Calculated properties

When CsTaW₃Te₂S₆ (space group P6̄m2) is calculated with r2SCAN+rVV10, the volume is 25.7 Å³ per atom.
We ran r2SCAN meta-GGA on AlTa₄S₈ (space group R3m) and found that its density is 6.71 g/cm³, its energy above competing phases is 39 meV/atom and its cohesive energy is 5.73 eV/atom.